Relaxed structures from a DFT study of SiHCl3 adsorbed on Si-terminated MnP-type RhSi(011) (axes b < a < c) precovered with 20.2 Rh per nm²

They can include metastable forms and reference structures, such as a clean host or a free molecule. Learned potentials proposed many of the starting structures, and made any amorphous part.

A slab (Cl3HRh80Si49), relaxed in rev-vdW-DF2 with the first 48 atoms held:
133
Lattice="13.2151 0 0 -5.5688 11.9845 0 0 0 27.5" pbc="T T F"
Si 12.645 1.027 6
Si 5.431 1.414 6
Si 7.949 4.023 6
Si 0.735 4.41 6
Si 3.253 7.019 6
Si 9.255 7.406 6
Si -1.443 10.016 6
Si 4.559 10.403 6
Rh 10.353 0.718 6.726
Rh 1.421 2.201 6.726
Rh 5.657 3.714 6.726
Rh 9.94 5.197 6.726
Rh 0.961 6.71 6.726
Rh 5.244 8.194 6.726
Rh -3.735 9.707 6.726
Rh 0.548 11.19 6.726
Rh 3.475 0.243 6.992
Rh 7.711 1.756 6.992
Rh -1.221 3.239 6.992
Rh 3.015 4.752 6.992
Rh 7.298 6.235 6.992
Rh -1.681 7.748 6.992
Rh 2.602 9.231 6.992
Rh 6.838 10.744 6.992
Si 3.701 2.543 7.718
Si 9.702 2.93 7.718
Si -0.995 5.539 7.718
Si 5.006 5.926 7.718
Si 7.524 8.535 7.718
Si 0.31 8.922 7.718
Si 2.828 11.531 7.718
Si -4.386 11.918 7.718
Si 0.161 2.173 8.795
Si 6.162 2.559 8.795
Si 8.68 5.169 8.795
Si 1.466 5.556 8.795
Si 3.984 8.165 8.795
Si -3.23 8.552 8.795
Si -0.712 11.161 8.795
Si 5.289 11.548 8.795
Rh 6.848 0.35 9.521
Rh 11.084 1.863 9.521
Rh 2.152 3.346 9.521
Rh 6.388 4.859 9.521
Rh -2.544 6.343 9.521
Rh 1.692 7.856 9.521
Rh 5.975 9.339 9.521
Rh -3.004 10.852 9.521
Rh 4.231 1.409 9.77
Rh 8.45 2.93 9.773
Rh -0.467 4.404 9.772
Rh 3.755 5.926 9.771
Rh 8.051 7.398 9.77
Rh -0.941 8.922 9.77
Rh 3.355 10.399 9.774
Rh 7.577 11.921 9.766
Si 1.975 1.069 10.533
Si 4.396 3.734 10.549
Si 10.489 4.062 10.546
Si -0.297 6.732 10.546
Si 5.793 7.058 10.55
Si 8.225 9.723 10.535
Si 9.093 0.738 10.552
Si 1.093 10.055 10.551
Si 5.611 0.345 11.561
Si 11.586 0.729 11.573
Si 0.911 3.337 11.57
Si 6.895 3.724 11.565
Si 9.43 6.329 11.562
Si 2.205 6.724 11.563
Si 4.723 9.323 11.563
Si -2.488 9.72 11.566
Rh 3.309 0.062 12.291
Rh 7.63 1.545 12.303
Rh -1.385 3.046 12.288
Rh 2.917 4.535 12.29
Rh 7.142 6.056 12.291
Rh -1.77 7.533 12.29
Rh 2.44 9.053 12.289
Rh 6.736 10.52 12.264
Rh 0.613 1.043 12.425
Rh 0.241 5.491 12.448
Rh 4.921 2.491 12.46
Rh 9.14 4.025 12.454
Rh 4.444 7.031 12.46
Rh 8.756 8.49 12.456
Rh -0.256 10.03 12.465
Rh 4.074 11.49 12.466
Si -4.508 10.989 13.645
Si -1.758 5.027 13.728
Si 4.853 5.017 13.748
Si 2.918 1.994 13.779
Si 9.619 2.021 13.755
Si 0.157 8.024 13.757
Si 6.762 8.002 13.756
Si 2.069 11.001 13.75
Rh 5.718 0.272 13.937
Rh 6.782 3.777 13.946
Rh 9.537 6.259 13.941
Rh 2.086 6.779 13.946
Rh 4.848 9.266 13.95
Rh 11.538 0.752 13.982
Rh 1.001 3.248 13.957
Rh -2.619 9.762 13.976
Rh 7.705 1.608 15.114
Rh -1.343 3.163 15.121
Rh 2.977 4.618 15.148
Rh 6.915 10.54 15.103
Rh 3.435 0.127 15.173
Rh 0.692 0.782 15.163
Rh 4.806 2.353 15.216
Rh 9.04 3.851 15.225
Rh 0.098 5.344 15.225
Rh 7.232 6.129 15.162
Rh 4.337 6.848 15.239
Rh -1.716 7.614 15.177
Rh 2.532 9.142 15.166
Rh 3.929 11.352 15.225
Rh 8.643 8.323 15.251
Rh -0.367 9.845 15.269
Rh 5.432 4.634 16.133
Rh -2.374 5.366 16.142
Rh 0.747 7.623 16.129
Rh 6.168 8.332 16.132
Rh 1.462 11.353 16.131
Rh 10.109 1.656 16.192
Rh 2.411 2.363 16.22
Rh -3.824 10.549 16.235
Cl 11.316 0.349 18.221
Cl 0.738 2.503 18.247
Cl -4.302 11.11 18.533
Si -0.016 0.719 18.962
H -0.074 0.811 20.434

A slab (Cl3HRh80Si49), relaxed in rev-vdW-DF2 with the first 48 atoms held:
133
Lattice="13.2151 0 0 -5.5688 11.9845 0 0 0 27.5" pbc="T T F"
Si 12.645 1.027 6
Si 5.431 1.414 6
Si 7.949 4.023 6
Si 0.735 4.41 6
Si 3.253 7.019 6
Si 9.255 7.406 6
Si -1.443 10.016 6
Si 4.559 10.403 6
Rh 10.353 0.718 6.726
Rh 1.421 2.201 6.726
Rh 5.657 3.714 6.726
Rh 9.94 5.197 6.726
Rh 0.961 6.71 6.726
Rh 5.244 8.194 6.726
Rh -3.735 9.707 6.726
Rh 0.548 11.19 6.726
Rh 3.475 0.243 6.992
Rh 7.711 1.756 6.992
Rh -1.221 3.239 6.992
Rh 3.015 4.752 6.992
Rh 7.298 6.235 6.992
Rh -1.681 7.748 6.992
Rh 2.602 9.231 6.992
Rh 6.838 10.744 6.992
Si 3.701 2.543 7.718
Si 9.702 2.93 7.718
Si -0.995 5.539 7.718
Si 5.006 5.926 7.718
Si 7.524 8.535 7.718
Si 0.31 8.922 7.718
Si 2.828 11.531 7.718
Si -4.386 11.918 7.718
Si 0.161 2.173 8.795
Si 6.162 2.559 8.795
Si 8.68 5.169 8.795
Si 1.466 5.556 8.795
Si 3.984 8.165 8.795
Si -3.23 8.552 8.795
Si -0.712 11.161 8.795
Si 5.289 11.548 8.795
Rh 6.848 0.35 9.521
Rh 11.084 1.863 9.521
Rh 2.152 3.346 9.521
Rh 6.388 4.859 9.521
Rh -2.544 6.343 9.521
Rh 1.692 7.856 9.521
Rh 5.975 9.339 9.521
Rh -3.004 10.852 9.521
Rh 4.226 1.403 9.768
Rh 8.45 2.934 9.772
Rh -0.469 4.404 9.768
Rh 3.755 5.926 9.772
Rh 8.053 7.401 9.772
Rh -0.94 8.923 9.769
Rh 3.354 10.398 9.771
Rh 7.578 11.919 9.768
Si 9.087 0.743 10.55
Si 4.402 3.727 10.545
Si 10.487 4.063 10.549
Si -0.3 6.726 10.549
Si 5.799 7.058 10.543
Si 8.223 9.727 10.546
Si 1.093 10.058 10.546
Si 1.972 1.066 10.55
Si 5.606 0.347 11.571
Si 11.593 0.73 11.559
Si 0.907 3.328 11.558
Si 6.898 3.741 11.584
Si 9.437 6.34 11.558
Si 2.194 6.717 11.56
Si 4.729 9.333 11.556
Si -2.486 9.728 11.562
Rh 3.322 0.082 12.305
Rh 7.605 1.549 12.292
Rh -1.383 3.059 12.288
Rh 2.924 4.526 12.286
Rh 7.14 6.059 12.302
Rh -1.753 7.548 12.289
Rh 2.438 9.049 12.283
Rh 6.741 10.531 12.281
Rh 4.432 7.026 12.436
Rh 0.613 1.035 12.452
Rh 4.949 2.505 12.477
Rh 9.137 4.039 12.456
Rh 0.242 5.482 12.459
Rh 8.752 8.489 12.459
Rh -0.244 10.034 12.466
Rh 4.049 11.489 12.46
Si 9.556 2.027 13.725
Si 4.88 5.037 13.707
Si 0.196 8.022 13.744
Si -4.521 11.01 13.727
Si 2.977 2.054 13.777
Si -1.739 4.97 13.768
Si 6.765 7.982 13.768
Si 2.048 11.006 13.752
Rh 11.475 0.783 13.944
Rh 9.583 6.257 13.92
Rh 4.848 9.249 13.928
Rh -2.598 9.774 13.935
Rh 5.681 0.26 13.962
Rh 1.032 3.248 13.954
Rh 6.778 3.799 14.01
Rh 2.108 6.739 13.951
Rh 3.295 0.155 15.131
Rh 3.054 4.565 15.115
Rh -1.696 7.618 15.145
Rh 2.537 9.12 15.127
Rh 6.809 10.606 15.124
Rh 0.508 0.847 15.227
Rh 7.7 1.622 15.199
Rh -1.262 3.128 15.2
Rh 9.078 3.834 15.246
Rh 0.132 5.332 15.238
Rh 7.336 6.15 15.203
Rh 4.379 6.865 15.193
Rh 8.678 8.333 15.224
Rh 3.939 11.316 15.229
Rh -0.365 9.837 15.251
Rh 4.847 2.349 15.394
H 5.977 1.087 15.855
Rh 10.154 1.606 16.125
Rh -2.334 5.364 16.127
Rh 0.745 7.627 16.123
Rh 6.2 8.342 16.121
Rh -3.995 10.606 16.139
Rh 1.481 11.296 16.146
Rh 2.216 2.407 16.203
Rh 5.559 4.725 16.215
Si 4.868 2.903 17.642
Cl 2.979 2.156 18.47
Cl 4.686 4.979 18.479
Cl 6.236 2.035 18.934

A slab (Cl3HRh80Si49), relaxed in rev-vdW-DF2 with the first 48 atoms held:
133
Lattice="13.2151 0 0 -5.5688 11.9845 0 0 0 27.5" pbc="T T F"
Si 12.645 1.027 6
Si 5.431 1.414 6
Si 7.949 4.023 6
Si 0.735 4.41 6
Si 3.253 7.019 6
Si 9.255 7.406 6
Si -1.443 10.016 6
Si 4.559 10.403 6
Rh 10.353 0.718 6.726
Rh 1.421 2.201 6.726
Rh 5.657 3.714 6.726
Rh 9.94 5.197 6.726
Rh 0.961 6.71 6.726
Rh 5.244 8.194 6.726
Rh -3.735 9.707 6.726
Rh 0.548 11.19 6.726
Rh 3.475 0.243 6.992
Rh 7.711 1.756 6.992
Rh -1.221 3.239 6.992
Rh 3.015 4.752 6.992
Rh 7.298 6.235 6.992
Rh -1.681 7.748 6.992
Rh 2.602 9.231 6.992
Rh 6.838 10.744 6.992
Si 3.701 2.543 7.718
Si 9.702 2.93 7.718
Si -0.995 5.539 7.718
Si 5.006 5.926 7.718
Si 7.524 8.535 7.718
Si 0.31 8.922 7.718
Si 2.828 11.531 7.718
Si -4.386 11.918 7.718
Si 0.161 2.173 8.795
Si 6.162 2.559 8.795
Si 8.68 5.169 8.795
Si 1.466 5.556 8.795
Si 3.984 8.165 8.795
Si -3.23 8.552 8.795
Si -0.712 11.161 8.795
Si 5.289 11.548 8.795
Rh 6.848 0.35 9.521
Rh 11.084 1.863 9.521
Rh 2.152 3.346 9.521
Rh 6.388 4.859 9.521
Rh -2.544 6.343 9.521
Rh 1.692 7.856 9.521
Rh 5.975 9.339 9.521
Rh -3.004 10.852 9.521
Rh 4.229 1.407 9.771
Rh 8.452 2.93 9.772
Rh -0.469 4.405 9.772
Rh 3.754 5.927 9.767
Rh 8.055 7.401 9.769
Rh -0.94 8.923 9.772
Rh 3.356 10.396 9.772
Rh 7.577 11.92 9.77
Si 1.969 1.068 10.546
Si 4.4 3.733 10.54
Si 5.793 7.062 10.536
Si 8.221 9.73 10.539
Si 9.092 0.737 10.554
Si 10.485 4.062 10.554
Si -0.299 6.729 10.55
Si 1.1 10.054 10.552
Si 5.609 0.339 11.563
Si 11.594 0.732 11.561
Si 0.9 3.333 11.562
Si 6.903 3.728 11.564
Si 9.435 6.326 11.566
Si 2.197 6.725 11.567
Si 4.732 9.324 11.566
Si -2.484 9.723 11.563
Rh 3.32 0.068 12.286
Rh 7.621 1.542 12.295
Rh -1.381 3.066 12.292
Rh 2.91 4.531 12.271
Rh 7.139 6.059 12.28
Rh -1.772 7.531 12.296
Rh 2.447 9.05 12.303
Rh 6.742 10.517 12.288
Rh 4.438 7.019 12.442
Rh 8.766 8.485 12.437
Rh 0.617 1.03 12.455
Rh 4.935 2.502 12.457
Rh 9.138 4.037 12.473
Rh 0.237 5.498 12.467
Rh -0.246 10.02 12.461
Rh 4.069 11.478 12.459
Si 2.933 2.012 13.743
Si -1.767 5.027 13.75
Si 4.838 4.995 13.709
Si 0.174 8 13.746
Si 6.768 8.031 13.71
Si -4.54 11.009 13.747
Si 9.52 2.022 13.771
Si 2.085 11.024 13.755
Rh 5.713 0.261 13.94
Rh 11.47 0.805 13.937
Rh 1.01 3.257 13.944
Rh -2.605 9.78 13.943
Rh 6.77 3.809 13.966
Rh 9.514 6.272 13.956
Rh 2.116 6.762 13.96
Rh 4.831 9.21 13.971
Rh 3.012 4.586 15.146
Rh 7.173 6.185 15.126
Rh -1.728 7.638 15.149
Rh 3.399 0.146 15.155
Rh 0.508 0.867 15.23
Rh 7.633 1.669 15.198
Rh 4.809 2.328 15.237
Rh -1.32 3.15 15.157
Rh 0.127 5.318 15.242
Rh 4.412 6.805 15.206
Rh 8.598 8.387 15.205
Rh 2.488 9.14 15.153
Rh -0.339 9.846 15.233
Rh 6.782 10.644 15.151
Rh 9.031 3.868 15.26
Rh 3.96 11.293 15.264
Rh 10.1 1.618 16.118
Rh 2.337 2.347 16.131
Rh -2.342 5.374 16.123
Rh 0.705 7.608 16.126
Rh -3.977 10.646 16.131
Rh 1.479 11.373 16.127
Rh 5.515 4.569 16.194
Rh 6.097 8.422 16.192
Cl 4.872 4.885 18.546
Cl 6.708 7.743 18.49
Cl 3.345 7.912 18.723
Si 4.989 6.845 19.241
H 5.147 6.759 20.707

A slab (Cl3HRh80Si49), relaxed in rev-vdW-DF2 with the first 48 atoms held:
133
Lattice="13.2151 0 0 -5.5688 11.9845 0 0 0 27.5" pbc="T T F"
Si 12.645 1.027 6
Si 5.431 1.414 6
Si 7.949 4.023 6
Si 0.735 4.41 6
Si 3.253 7.019 6
Si 9.255 7.406 6
Si -1.443 10.016 6
Si 4.559 10.403 6
Rh 10.353 0.718 6.726
Rh 1.421 2.201 6.726
Rh 5.657 3.714 6.726
Rh 9.94 5.197 6.726
Rh 0.961 6.71 6.726
Rh 5.244 8.194 6.726
Rh -3.735 9.707 6.726
Rh 0.548 11.19 6.726
Rh 3.475 0.243 6.992
Rh 7.711 1.756 6.992
Rh -1.221 3.239 6.992
Rh 3.015 4.752 6.992
Rh 7.298 6.235 6.992
Rh -1.681 7.748 6.992
Rh 2.602 9.231 6.992
Rh 6.838 10.744 6.992
Si 3.701 2.543 7.718
Si 9.702 2.93 7.718
Si -0.995 5.539 7.718
Si 5.006 5.926 7.718
Si 7.524 8.535 7.718
Si 0.31 8.922 7.718
Si 2.828 11.531 7.718
Si -4.386 11.918 7.718
Si 0.161 2.173 8.795
Si 6.162 2.559 8.795
Si 8.68 5.169 8.795
Si 1.466 5.556 8.795
Si 3.984 8.165 8.795
Si -3.23 8.552 8.795
Si -0.712 11.161 8.795
Si 5.289 11.548 8.795
Rh 6.848 0.35 9.521
Rh 11.084 1.863 9.521
Rh 2.152 3.346 9.521
Rh 6.388 4.859 9.521
Rh -2.544 6.343 9.521
Rh 1.692 7.856 9.521
Rh 5.975 9.339 9.521
Rh -3.004 10.852 9.521
Rh 4.232 1.409 9.769
Rh 8.452 2.93 9.772
Rh -0.468 4.404 9.772
Rh 3.754 5.927 9.77
Rh 8.052 7.4 9.77
Rh -0.94 8.922 9.772
Rh 3.354 10.398 9.772
Rh 7.577 11.919 9.767
Si 1.97 1.069 10.536
Si 4.397 3.738 10.539
Si 5.792 7.06 10.546
Si 8.223 9.725 10.541
Si 9.093 0.737 10.55
Si 10.492 4.062 10.552
Si -0.3 6.729 10.554
Si 1.093 10.054 10.554
Si 5.611 0.333 11.566
Si 11.589 0.733 11.567
Si 0.909 3.332 11.566
Si 6.907 3.73 11.563
Si 9.431 6.331 11.563
Si 2.202 6.724 11.561
Si 4.724 9.325 11.562
Si -2.489 9.719 11.563
Rh 3.316 0.066 12.28
Rh 7.62 1.539 12.296
Rh -1.377 3.057 12.303
Rh 2.919 4.526 12.288
Rh 7.143 6.059 12.286
Rh -1.771 7.534 12.295
Rh 2.442 9.058 12.292
Rh 6.734 10.523 12.272
Rh 0.615 1.028 12.442
Rh 4.942 2.492 12.437
Rh 9.145 4.028 12.46
Rh 0.245 5.485 12.459
Rh 4.44 7.023 12.455
Rh 8.757 8.493 12.457
Rh -0.254 10.029 12.473
Rh 4.06 11.49 12.467
Si 2.943 2.036 13.709
Si 9.569 2.009 13.745
Si 4.853 5.018 13.746
Si 6.756 8.001 13.745
Si -4.553 10.988 13.709
Si 2.055 11.016 13.75
Si -1.739 5.029 13.756
Si 0.129 8.015 13.771
Rh 6.786 3.786 13.943
Rh 9.537 6.253 13.939
Rh 2.077 6.796 13.936
Rh 4.835 9.25 13.944
Rh 5.691 0.28 13.955
Rh 11.508 0.768 13.961
Rh 1.008 3.219 13.971
Rh -2.623 9.799 13.965
Rh 3.351 0.191 15.126
Rh 7.667 1.642 15.147
Rh 2.96 4.651 15.149
Rh 6.838 10.576 15.146
Rh 0.589 0.812 15.208
Rh 4.774 2.395 15.204
Rh -1.332 3.146 15.155
Rh 9.05 3.853 15.233
Rh 7.225 6.136 15.157
Rh 4.329 6.86 15.23
Rh -1.757 7.658 15.197
Rh 8.632 8.319 15.237
Rh 2.508 9.141 15.158
Rh 3.949 11.312 15.241
Rh 0.135 5.303 15.263
Rh -0.365 9.86 15.261
Rh 10.098 1.617 16.126
Rh 5.415 4.655 16.13
Rh -2.346 5.378 16.126
Rh 0.709 7.613 16.118
Rh 6.161 8.337 16.13
Rh 1.48 11.363 16.122
Rh 2.274 2.43 16.191
Rh -3.874 10.56 16.194
Cl 2.898 1.762 18.488
Cl -4.501 10.885 18.551
Cl -0.466 1.92 18.721
Si 1.181 0.861 19.242
H 1.341 0.779 20.707

A slab (Cl3HRh80Si49), relaxed in rev-vdW-DF2 with the first 48 atoms held:
133
Lattice="13.2151 0 0 -5.5688 11.9845 0 0 0 27.5" pbc="T T F"
Si 12.645 1.027 6
Si 5.431 1.414 6
Si 7.949 4.023 6
Si 0.735 4.41 6
Si 3.253 7.019 6
Si 9.255 7.406 6
Si -1.443 10.016 6
Si 4.559 10.403 6
Rh 10.353 0.718 6.726
Rh 1.421 2.201 6.726
Rh 5.657 3.714 6.726
Rh 9.94 5.197 6.726
Rh 0.961 6.71 6.726
Rh 5.244 8.194 6.726
Rh -3.735 9.707 6.726
Rh 0.548 11.19 6.726
Rh 3.475 0.243 6.992
Rh 7.711 1.756 6.992
Rh -1.221 3.239 6.992
Rh 3.015 4.752 6.992
Rh 7.298 6.235 6.992
Rh -1.681 7.748 6.992
Rh 2.602 9.231 6.992
Rh 6.838 10.744 6.992
Si 3.701 2.543 7.718
Si 9.702 2.93 7.718
Si -0.995 5.539 7.718
Si 5.006 5.926 7.718
Si 7.524 8.535 7.718
Si 0.31 8.922 7.718
Si 2.828 11.531 7.718
Si -4.386 11.918 7.718
Si 0.161 2.173 8.795
Si 6.162 2.559 8.795
Si 8.68 5.169 8.795
Si 1.466 5.556 8.795
Si 3.984 8.165 8.795
Si -3.23 8.552 8.795
Si -0.712 11.161 8.795
Si 5.289 11.548 8.795
Rh 6.848 0.35 9.521
Rh 11.084 1.863 9.521
Rh 2.152 3.346 9.521
Rh 6.388 4.859 9.521
Rh -2.544 6.343 9.521
Rh 1.692 7.856 9.521
Rh 5.975 9.339 9.521
Rh -3.004 10.852 9.521
Rh 4.228 1.41 9.772
Rh 8.45 2.931 9.772
Rh -0.466 4.404 9.768
Rh 3.754 5.925 9.771
Rh 8.05 7.401 9.771
Rh -0.942 8.927 9.77
Rh 3.357 10.396 9.77
Rh 7.579 11.916 9.771
Si 9.094 0.739 10.547
Si 1.969 1.065 10.549
Si 10.487 4.066 10.542
Si -0.297 6.732 10.537
Si 1.1 10.058 10.539
Si 4.396 3.736 10.551
Si 5.791 7.057 10.554
Si 8.221 9.721 10.554
Si 5.605 0.348 11.563
Si 11.599 0.723 11.561
Si 0.913 3.328 11.565
Si 6.899 3.731 11.565
Si 9.427 6.334 11.564
Si 2.204 6.723 11.564
Si 4.734 9.324 11.561
Si -2.5 9.724 11.569
Rh 3.315 0.066 12.295
Rh 7.62 1.543 12.29
Rh -1.377 3.052 12.273
Rh 2.919 4.534 12.299
Rh 7.143 6.062 12.291
Rh -1.773 7.531 12.282
Rh 2.437 9.052 12.29
Rh 6.75 10.525 12.292
Rh 0.235 5.484 12.442
Rh -0.259 10.031 12.437
Rh 0.626 1.03 12.465
Rh 4.931 2.501 12.461
Rh 9.145 4.036 12.458
Rh 4.437 7.027 12.464
Rh 8.766 8.49 12.476
Rh 4.063 11.479 12.453
Si 2.923 2.023 13.748
Si 9.55 2.02 13.746
Si -1.763 4.996 13.717
Si 0.18 8.029 13.699
Si -4.521 11 13.75
Si 2.071 11.02 13.743
Si 4.844 5.032 13.764
Si 6.771 7.981 13.766
Rh 5.706 0.265 13.944
Rh 11.483 0.79 13.942
Rh 6.779 3.796 13.942
Rh 4.851 9.244 13.937
Rh 0.986 3.264 13.954
Rh 9.56 6.254 13.966
Rh 2.06 6.768 13.967
Rh -2.578 9.764 13.964
Rh -1.363 3.158 15.146
Rh -1.651 7.596 15.121
Rh 2.531 9.143 15.144
Rh 3.4 0.152 15.155
Rh 0.509 0.859 15.241
Rh 7.658 1.647 15.152
Rh 4.808 2.348 15.233
Rh 9.034 3.85 15.24
Rh 2.961 4.623 15.17
Rh 0.072 5.354 15.21
Rh 7.254 6.129 15.198
Rh -0.271 9.825 15.206
Rh 6.8 10.617 15.155
Rh 3.96 11.315 15.23
Rh 4.306 6.857 15.269
Rh 8.644 8.333 15.251
Rh 10.1 1.614 16.132
Rh 2.338 2.353 16.126
Rh 5.424 4.642 16.125
Rh 6.161 8.342 16.12
Rh -3.97 10.636 16.125
Rh 1.502 11.369 16.127
Rh -2.429 5.417 16.188
Rh 0.825 7.567 16.194
Cl -1.628 5.084 18.498
Cl 0.225 7.928 18.554
Cl -3.16 8.087 18.745
Si -1.514 7.019 19.253
H -1.367 6.905 20.717
